DFT results

* CF2O(a) → CFO(a) + F(a) on the Cu(111) facet: rev-vdW-DF2 C-F separation at the saddle point for the dissociating bond 1.69 Å, magnitude of the TS imaginary frequency with the slab atoms held fixed 210 1/cm, net Bader charge of the adsorbate at the transition state -0.96 e, ΔZPE‡ (forward) -0.08 eV